First-principles data

Task: estimate the r²SCAN+rVV10 result for a gain peak (mostly the umbrella of CH3 bonded to Si) in the infrared difference spectrum (after less before, reacting groups only, field normal to the surface, 20 cm-1 line width) of the step SiH3CH3(g) → SiH2CH3* + H* (at an adatom and the nearest rest atom (bare Si and bare Si)) on clean Si(111)-2×2 with adatoms (1.5 nm² cell) (remark: the product may have lower forms).
Answer: harmonic frequency ω 1261 cm-1

Task: estimate the r²SCAN+rVV10 result for the band of the bend of OH bonded to Si (mixed with the Si-O stretch of OH bonded to Si; motion of the slab's own bonds; the 4th highest in wavenumber of 4 such; one mode per cell) at the reacting site after the step O-H* + O-MoCl4* → (O)2MoCl3* + HCl (earlier: MoCl5 binds at O-H and loses Cl as HCl) on a-SiO2 surface at a coverage of 4.1 OH/nm² (1.5 nm² cell) (remark: such values missed their lab check in r2SCAN+rVV10; one small patch, and a learned potential made the glass; the product may have lower forms).
Answer: harmonic frequency ω 815 cm-1